First-principles data

formula	system	method	remark	Al 2p3/2 BE (vs. E_vac of the adsorbate-free surface, one-point calibration to experiment) [eV]
non-crystalline Al2O3 carrying 7.2 OH per nm² of surface	surface Al atom (bonded to 5 O, and to O of the adsorbate; 2.0 Å below the adsorbate-free surface's top heavy atom) beside intact adsorbed EtOH, coverage = 0.90/nm2	PBEsol ΔSCF on r2SCAN+rVV10 geometries	one small patch, and a learned potential made the glass; the surface is metastable, as it has a lower form; its calibration, in a metal, may not carry over	79.70